According to DFT (r2SCAN), RhPd4Pt5 (space group P4/mmm) has a mean Bader atomic volume of rhodium of 13.4 Å³, a mean Bader atomic volume of palladium of 13.9 Å³ and a mean Bader atomic volume of platinum of 16.2 Å³. At the DFT (r2SCAN) level, AgRh5S8 (space group F-43m) shows a mean Bader atomic volume of silver of 20.3 Å³, a mean Bader atomic volume of rhodium of 15.1 Å³ and a mean Bader atomic volume of sulfur of 19.0 Å³. According to DFT (r2SCAN), SrMg2 (space group Imma) has a mean Bader atomic volume of strontium of 25.1 Å³ and a mean Bader atomic volume of magnesium of 37.1 Å³. According to DFT (r2SCAN), YZr2F11 (space group Ibam) has a mean Bader atomic volume of yttrium of 11.9 Å³, a mean Bader atomic volume of zirconium of 9.7 Å³ and a mean Bader atomic volume of fluorine of 14.6 Å³. According to DFT (r2SCAN), Ti5Ta2Co2Zn (space group P4/mbm) has a mean Bader atomic volume of titanium of 11.0 Å³, a mean Bader atomic volume of tantalum of 22.6 Å³, a mean Bader atomic volume of cobalt of 17.9 Å³ and a mean Bader atomic volume of zinc of 20.0 Å³. At the DFT (r2SCAN) level, cubic antiperovskite Ca<sub>3</sub>AsN shows a mean Bader atomic volume of calcium of 14.1 Å³, a mean Bader atomic volume of arsenic of 45.4 Å³ and a mean Bader atomic volume of nitrogen of 18.8 Å³. At the DFT (r2SCAN) level, Fe3 In2 La5 (space group I2<sub>1</sub>3) shows a mean Bader atomic volume of lanthanum of 27.1 Å³, a mean Bader atomic volume of iron of 24.1 Å³ and a mean Bader atomic volume of indium of 30.3 Å³. At the DFT (r2SCAN) level, Cr2NiRh9 (space group P4/mmm) shows a mean Bader atomic volume of chromium of 9.5 Å³, a mean Bader atomic volume of nickel of 10.5 Å³ and a mean Bader atomic volume of rhodium of 14.6 Å³. At the DFT (r2SCAN) level, BaZnIn2Sn (space group I4mm) shows a mean Bader atomic volume of barium of 28.8 Å³, a mean Bader atomic volume of zinc of 21.0 Å³, a mean Bader atomic volume of indium of 27.8 Å³ and a mean Bader atomic volume of tin of 33.7 Å³. At the r²SCAN+U level, RaNiCm2O5 (space group Immm) shows a mean Bader atomic volume of radium of 26.2 Å³, a mean Bader atomic volume of nickel of 8.8 Å³, an average Bader volume of Cm of 17.0 Å³ and a mean Bader atomic volume of oxygen of 13.0 Å³. At the r²SCAN+rVV10 level, Br5 Hg1 Li1 Na2 (space group Cmc2<sub>1</sub>) shows a mean Bader atomic volume of sodium of 10.6 Å³, a mean Bader atomic volume of lithium of 3.7 Å³, a mean Bader atomic volume of mercury of 20.9 Å³ and a mean Bader atomic volume of bromine of 38.7 Å³. According to DFT (r2SCAN), lithium strontium hexafluoroaluminate (LiSAF) has a mean Bader atomic volume of lithium of 2.9 Å³, a mean Bader atomic volume of strontium of 17.4 Å³, a mean Bader atomic volume of aluminum of 3.0 Å³ and a mean Bader atomic volume of fluorine of 15.1 Å³. According to DFT (r2SCAN), Al1 Co1 Pt1 Zn1 (space group F-43m) has a mean Bader atomic volume of cobalt of 13.4 Å³, a mean Bader atomic volume of platinum of 23.2 Å³, a mean Bader atomic volume of zinc of 10.5 Å³ and a mean Bader atomic volume of aluminum of 5.4 Å³. According to DFT (r2SCAN), Al1 Ru3 Zr2 (space group P4/mmm) has a mean Bader atomic volume of zirconium of 12.6 Å³, a mean Bader atomic volume of ruthenium of 21.3 Å³ and a mean Bader atomic volume of aluminum of 7.0 Å³. At the DFT (r2SCAN) level, Cr1 La1 O6 Pd1 (space group P-31c) shows a mean Bader atomic volume of lanthanum of 19.1 Å³, a mean Bader atomic volume of palladium of 10.7 Å³, a mean Bader atomic volume of chromium of 6.3 Å³ and a mean Bader atomic volume of oxygen of 13.2 Å³. At the DFT (r2SCAN) level, NiIr3 (space group P4/mmm) shows a mean Bader atomic volume of nickel of 9.6 Å³ and a mean Bader atomic volume of iridium of 14.5 Å³. At the r²SCAN+rVV10 level, YbAl2Cl8 (space group I41/acd) shows a mean Bader atomic volume of ytterbium of 16.6 Å³, a mean Bader atomic volume of aluminum of 4.5 Å³ and a mean Bader atomic volume of chlorine of 33.9 Å³. According to DFT (r2SCAN), Ni3 Pd1 Zn4 (space group R-3m) has a mean Bader atomic volume of nickel of 12.3 Å³, a mean Bader atomic volume of palladium of 16.2 Å³ and a mean Bader atomic volume of zinc of 11.2 Å³. According to DFT (r2SCAN), bismuth scandium oxide (BiScO<sub>3</sub>) (space group Pnma) has a mean Bader atomic volume of bismuth of 19.3 Å³, a mean Bader atomic volume of scandium of 8.4 Å³ and a mean Bader atomic volume of oxygen of 13.7 Å³. At the DFT (r2SCAN) level, Rh3ZnC (space group Pm-3m) shows a mean Bader atomic volume of rhodium of 15.1 Å³, a mean Bader atomic volume of zinc of 11.9 Å³ and a mean Bader atomic volume of carbon of 6.8 Å³. At the DFT (r2SCAN) level, yttrium oxysulphate (Y<sub>2</sub>O<sub>2</sub>(SO<sub>4</sub>)) (space group C2/c) shows a mean Bader atomic volume of yttrium of 12.5 Å³, a mean Bader atomic volume of sulfur of 3.2 Å³ and a mean Bader atomic volume of oxygen of 12.9 Å³. According to DFT (r2SCAN), Ca1 Ga2 O12 Se4 (space group P-1) has a mean Bader atomic volume of calcium of 12.8 Å³, a mean Bader atomic volume of gallium of 7.0 Å³, a mean Bader atomic volume of selenium of 14.1 Å³ and a mean Bader atomic volume of oxygen of 14.0 Å³. According to r²SCAN+U, Co1 O4 Sc2 (space group Fd-3m) has a mean Bader atomic volume of cobalt of 11.9 Å³, a mean Bader atomic volume of scandium of 8.2 Å³ and a mean Bader atomic volume of oxygen of 13.8 Å³. According to r²SCAN+U, Cr1 F4 Sb1 (space group Pmn2<sub>1</sub>) has a mean Bader atomic volume of chromium of 10.1 Å³, a mean Bader atomic volume of antimony of 27.1 Å³ and a mean Bader atomic volume of fluorine of 15.4 Å³. According to DFT (r2SCAN), Co1 In4 Mg1 (space group I4/mcm) has a mean Bader atomic volume of magnesium of 6.6 Å³, a mean Bader atomic volume of cobalt of 18.1 Å³ and a mean Bader atomic volume of indium of 25.7 Å³. At the DFT (r2SCAN) level, Au1 Mn1 Ni2 (space group P4/mmm) shows a mean Bader atomic volume of manganese of 10.4 Å³, a mean Bader atomic volume of nickel of 11.7 Å³ and a mean Bader atomic volume of gold of 18.3 Å³. According to r²SCAN+U, TlIn2NpBr6 (space group R3) has a mean Bader atomic volume of thallium of 33.5 Å³, a mean Bader atomic volume of indium of 34.1 Å³, a mean Bader atomic volume of neptunium of 22.6 Å³ and a mean Bader atomic volume of bromine of 42.1 Å³. According to r²SCAN+rVV10, C<sub>10</sub>H<sub>18</sub>Cl<sub>2</sub>N<sub>2</sub>O<sub>4</sub>Zn (space group C2/c) has a mean Bader atomic volume of nitrogen of 10.1 Å³, a mean Bader atomic volume of hydrogen of 5.6 Å³, a mean Bader atomic volume of zinc of 11.5 Å³, a mean Bader atomic volume of carbon of 7.6 Å³, a mean Bader atomic volume of oxygen of 17.1 Å³ and a mean Bader atomic volume of chlorine of 32.6 Å³. According to r²SCAN+rVV10, SrCa2Se3 (space group Immm) has a mean Bader atomic volume of strontium of 18.6 Å³, a mean Bader atomic volume of calcium of 14.1 Å³ and a mean Bader atomic volume of selenium of 39.1 Å³. At the r²SCAN+U+rVV10 level, Cl12 Fe3 Na1 (space group R3c) shows a mean Bader atomic volume of sodium of 9.3 Å³, a mean Bader atomic volume of iron of 10.9 Å³ and a mean Bader atomic volume of chlorine of 32.3 Å³. According to DFT (r2SCAN), Sr6IrIn2 (space group P21/c) has a mean Bader atomic volume of strontium of 28.5 Å³, a mean Bader atomic volume of iridium of 45.9 Å³ and a mean Bader atomic volume of indium of 75.6 Å³. According to DFT (r2SCAN), RbMo3Se3 (space group P63/m) has a mean Bader atomic volume of rubidium of 28.3 Å³, a mean Bader atomic volume of molybdenum of 14.7 Å³ and a mean Bader atomic volume of selenium of 33.5 Å³.